First-principles data

We ran optB88-vdW on LaRu2Si2B in P4/mmm and found that its electronic DOS in a window of about ±0.2 eV centered on the Fermi energy is 0.455 states/eV per atom. When MnFe2 in Cmcm is calculated with r2SCAN, the electronic DOS in a window of about ±0.2 eV centered on the Fermi energy is 1.128 states/eV per atom. We ran HSE06 on NbRuSi in P-6m2 (with the lattice vectors of NbRuGe) and found that its electronic DOS in a window of about ±0.2 eV centered on the Fermi energy is 0.384 states/eV per atom and its mean Fermi velocity ⟨v_F⟩ is 7.010 10⁵ m/s. When Nb2AlC in R-3m ((0001) in-plane biaxial strain of +3%, no out-of-plane cell relaxation) is calculated with optB88-vdW, the electronic DOS in a window of about ±0.2 eV centered on the Fermi energy is 0.549 states/eV per atom and the mean Fermi velocity ⟨v_F⟩ is 4.098 10⁵ m/s. When In3BP3Sb in P3m1 (with the lattice vectors of Ga3BP3Sb) is calculated with LDA, the electronic DOS in a window of about ±0.2 eV centered on the Fermi energy is 0.213 states/eV per atom. We ran PBEsol on Cu2Ag in Cmcm (on the lattice of Cu2In) and found that its electronic DOS in a window of about ±0.2 eV centered on the Fermi energy is 0.328 states/eV per atom, its polarization-averaged intraband plasma energy is 7.611 eV and its orientationally averaged ρλ figure of merit is 8.752 10⁻¹⁶ Ω m². We ran HISS on SrYPb4 in I-4m2 and found that its electronic DOS in a window of about ±0.2 eV centered on the Fermi energy is 0.502 states/eV per atom. We ran HSE06 on Nb3W2Al in P4/mmm and found that its electronic DOS in a window of about ±0.2 eV centered on the Fermi energy is 0.373 states/eV per atom. We ran HSE06 on Ti2MoSi2 in C2/m (with the lattice vectors of Ti2MoAl2) and found that its electronic DOS in a window of about ±0.2 eV centered on the Fermi energy is 0.746 states/eV per atom. When PdAgC2 in P63/mmc is calculated with LDA, the electronic DOS in a window of about ±0.2 eV centered on the Fermi energy is 0.498 states/eV per atom. We ran WC on SrAs3 in C2/m and found that its electronic DOS in a window of about ±0.2 eV centered on the Fermi energy is 0.112 states/eV per atom. We ran PBEsol on Au2Ni3 in I4/mmm (under 3 GPa) and found that its electronic DOS in a window of about ±0.2 eV centered on the Fermi energy is 1.190 states/eV per atom, its spin polarisation of the electronic states near the Fermi level is -50.56 % and its largest on-site spin moment is 0.515 μB. We ran LDA on PtRuNi2Si2 in P4mm and found that its electronic DOS in a window of about ±0.2 eV centered on the Fermi energy is 0.699 states/eV per atom. When LaPd4Zn2 in I4/mmm is calculated with rMS-RPBEl, the electronic DOS in a window of about ±0.2 eV centered on the Fermi energy is 0.398 states/eV per atom. When TiPdAg2 in Pmmn is calculated with PBEsol, the electronic DOS in a window of about ±0.2 eV centered on the Fermi energy is 0.649 states/eV per atom, the Voigt–Reuss–Hill shear modulus is 50.41 GPa, the polycrystalline Young's modulus (Hill) is 136.1 GPa, the Hill-averaged Poisson ratio is 0.350, the aggregate compressional wave velocity V_P is 4.726 km/s and the isotropic aggregate V_S is 2.270 km/s. We ran r²SCAN+rVV10 on TiNbMoZn in P4mm (uniaxially strained by -3% along [001]) and found that its electronic DOS in a window of about ±0.2 eV centered on the Fermi energy is 0.761 states/eV per atom, its mean Fermi velocity ⟨v_F⟩ is 3.042 10⁵ m/s, its elastic strain energy is 8.079 meV atom⁻¹ and its σ_uniaxial (tensile > 0) is -5.749 GPa.